Calculated properties

| Crystal | Symmetry | Case | measured | Functional | Remark | Result |
|---|---|---|---|---|---|---|
| BaZnO2 (barium zincate) | R-3m, no. 166 | at 1 GPa | - | revPBE0 | - | computed band gap 4.7 eV |
| Ti2NbC2N | Amm2, no. 38 | - | - | PET-OMat-S (machine-learned potential) | - | shear modulus (Hill average) 80.54 GPa; Young's modulus (Hill average) 216.7 GPa; Poisson's ratio (Hill average) 0.345; longitudinal speed of sound in a polycrystal 7.662 km/s; transverse speed of sound in a polycrystal 3.725 km/s; elastic Debye temperature 563.6 K |
| IrPd5Mo2 | Amm2, no. 38 | +2.25% shear strain between [100] and [001] | - | MS-B86bl | - | density of states within about 0.2 eV of the Fermi level 0.718 states/eV per atom; energy relative to the unstrained cell 1.853 meV/atom; shear stress 1.809 GPa |
| Zn2AgSc | F-43m, no. 216 | - | - | r²SCAN | - | density of states within about 0.2 eV of the Fermi level 0.381 states/eV per atom; mean Fermi velocity 6.289 10⁵ m/s; Drude plasma energy (mean over directions) 5.140 eV; resistivity times mean free path, ρλ (mean over directions) 12.94 10⁻¹⁶ Ω m² |
| MoIr7 | Fm-3m | - | - | HSE | without LO-TO splitting | top optical phonon 196 cm⁻¹ |
| 2H-SiC | P63mc | -4.5% uniaxial strain along [0001] | unstrained SiC (2H, P63mc): electronic permittivity = 6.84 (along c), refractive index = 2.6686 (at 500 nm); unstrained SiC (phase not stated): size of the birefringence = 0.043 (visible) | GGA-PBEsol | - | lowest optical phonon at the zone centre (negative if imaginary) 250.4 cm⁻¹; mean electronic relative permittivity 7.042; long-wavelength refractive index (mean over directions) 2.654; birefringence (extraordinary less ordinary index) 0.029 |
| Al3AsSb2 | I-4m2, no. 119 | +3% uniaxial strain along [001] | - | HSE | - | computed band gap 1.6 eV |
| InAl4Sb5 | I-4 | - | - | r²SCAN | - | static permittivity 12 |
| ZrMoN2 | P-6 | - | - | GGA-PBEsol | doubtful | resistivity at 300 K 40 μΩ cm |
| Ga2Cu2Te3S | C2, no. 5 | - | - | GGA-PBEsol | - | hole mass (harmonic mean over directions) 0.180 m_e; shear modulus (Hill average) 28.74 GPa; Young's modulus (Hill average) 74.71 GPa; highest zone-centre vibration of the computed cell 303.6 cm⁻¹; energy of mixing from CuGaS2 and CuGaTe2 in the I-42d structure 25.50 meV/atom; Poisson's ratio (Hill average) 0.300 |
| SiGe9 | I-4m2, no. 119 | +1.6% uniaxial strain along [110], other dimensions held | - | GGA-PBEsol | without LO-TO splitting | top optical phonon 379 cm⁻¹ |
| Cu4NbMg | F-43m, no. 216 | - | - | r²SCAN | without LO-TO splitting | top optical phonon 336 cm⁻¹ |